Simulation summary

| formula | symmetry | case | functional | remark | result |
|---|---|---|---|---|---|
| Fe5Sn2Si | Cmmm | +3% uniaxial strain along [010] | DFT-PBEsol | not the ground state | V/N 12.6 Å3/atom |
| Ca2H3Br | P-3m1 | +1.6% uniaxial strain along [0001], other dimensions held | HSE06+BSE | - | 589 nm refractive index with excitonic contributions included 2.403 |
| Sr4PdAg3 | R-3m | - | optB86b-vdW | - | DOS near E_F (about ±0.2 eV) 0.705 states/eV per atom |
| Rb₃ReO₄ | Imm2, orthorhombic | [001] axis strained uniaxially by +1.2% | AM05 | - | σ (uniaxial, tension positive) 0.266 GPa |
| ScGaWO₆ | P-31c, trigonal | - | vdW-DF-cx | - | computed bandgap 2.59 eV |
| HfPdAgAl | F-43m, cubic | - | DFT-HSE06 | - | elastic stiffness c44 56.71 GPa; Voigt-Reuss-Hill Poisson ratio ν_VRH 0.402 |
| Sb₄Te₂S | R-3m, rhombohedral | - | r2SCAN+D3(BJ) | - | elastic stiffness c44 23.08 GPa; Voigt-Reuss-Hill Poisson ratio ν_VRH 0.235 |
| C6H16Al2Cl4N2 | P-1 | - | TASK | - | CBM effective mass 0.95 mₑ |